{"formula": "Hf₃O₄Zr₉", "sg": "R32, no. 155", "case": "F_O (next to 3 Hf and 3 Zr), 1 in 8", "xc": "SevenNet-0 (machine-learned potential)", "substitution energy [eV]": 1.6}
{"formula": "As₂La₆P₃Sb", "sg": "C2/m, no. 12", "xc": "DFT (PBEsol)", "energy of formation [eV per atom]": -1.5}
{"formula": "Y4RuNi3", "sg": "P4/mmm", "case": "(110) surface, 9.5 Å film", "xc": "r2SCAN+rVV10", "work function [eV]": 3.4}
{"formula": "BiNa₂SbTe₄", "sg": "P2/m, no. 10", "case": "Si_Sb, 1 in 4", "xc": "r2SCAN+rVV10", "net spin moment of the cell [μB]": 1, "largest spin moment on one atom [μB]": 0.202}
{"formula": "Al₈Ni₃", "sg": "C2/m, no. 12", "case": "neutral V_Ni (next to 12 Al), 33-atom cell, Al-rich", "xc": "DFT (r2SCAN)", "remark": "doubtful: it includes the strain energy of another functional's geometry", "defect formation energy [eV]": 0.5}
{"formula": "InTi₅", "sg": "Amm2, no. 38", "xc": "MACE-MPA-0 (machine-learned potential)", "lowest optical phonon at the zone centre (negative if imaginary) [cm⁻¹]": 56.13}
{"formula": "BaMoF6", "sg": "R-3m", "case": "(11-20) surface, 7.5 Å film", "xc": "DFT (PBEsol)", "electron affinity [eV]": 4.9}
{"formula": "TiNb3CN3", "sg": "Pm-3m", "case": "neutral Nb-on-Ti antisite, 32-atom cell", "xc": "DFT (PBEsol)", "density of states within about 0.4 eV of the Fermi level [states/eV per atom]": 0.445}
{"formula": "CNbRuZr", "sg": "P6̄m2, no. 187", "case": "(112̄0) face, 4.7 Å film", "xc": "HSE12s", "work function [eV]": 3.4}
{"formula": "Al₈CePd₂", "sg": "C2/m, no. 12", "xc": "MGGAC", "net moment [μB per atom]": 0.1}
{"formula": "RbCrSe2", "sg": "R-3m", "xc": "mBEEF", "hole mass (harmonic mean over directions) [m_e]": 0.659, "largest spin moment on one atom [μB]": 3.256}
{"formula": "Cu2MnSiS4", "sg": "I-42m", "case": "neutral Si vacancy, 32-atom cell, from the pure elements", "xc": "DFT (r2SCAN)", "defect formation energy [eV]": 3.9}
{"formula": "Al₃AuNi₄", "sg": "P4/mmm, no. 123", "xc": "BLYP", "density of states within about 0.4 eV of the Fermi level [states/eV per atom]": 0.468}
{"formula": "Ag₂Al₂Cu", "sg": "R3̄m, no. 166", "case": "neutral Al_Ag, 35-atom cell, from the pure elements", "xc": "DFT (PBEsol)", "defect formation energy [eV]": -0.2}
{"formula": "GeOZr₃", "sg": "Cmcm, no. 63", "case": "(110) face, 10.1 Å film", "xc": "hybrid DFT (HSE06)", "calculated band gap [eV]": 0.0}
{"formula": "CoPt2Cu", "sg": "I4/mmm", "case": "(100) surface, 3.8 Å film", "xc": "v2-sregTM", "work function [eV]": 5.3}